Computed values

r²SCAN predicts that monoclinic Sc2InAlN4 in Pm (biaxially strained by +1% in the (010) plane) has a cell parameter a of 5.296 Å, a length of lattice vector b of 3.404 Å, a unit cell dimension c of 6.076 Å, a mass per unit volume of 4.362 g/cm3, a mean NN distance of 2.008 Å and a shortest bond length from In to its first coordination sphere of 2.167 Å. r²SCAN gives hexagonal Sc2PBi in P6_3/mmc (at p = 1.5 GPa) a cell parameter a of 3.894 Å, a unit cell dimension c of 13.54 Å, a mass per unit volume of 6.164 g/cm3 and a mean NN distance of 2.741 Å.